Simulation summary

amorphous oxide with a metal composition of In:Ga:Zn = 2:1:2, O atom (of a hydroxyl; neighbours In at 2.08 Å (which has 4 O), In at 2.15 Å (6 O); H at 0.985 Å; 0.98 Å from the defect) at interstitial H (charge +1; as a hydroxyl; nearest metals Ga at 2.4 Å, In at 2.4 Å, In at 2.7 Å, Zn at 2.8 Å and Zn at 3.0 Å) / HSE06 on r2SCAN geometries (remark: such values missed their lab check; a learned potential made the glass; the sign means little, as η is near 1) / nuclear quadrupole coupling constant C_Q of ¹⁷O: 5.35 MHz / asymmetry parameter of the nuclear quadrupole interaction: 0.75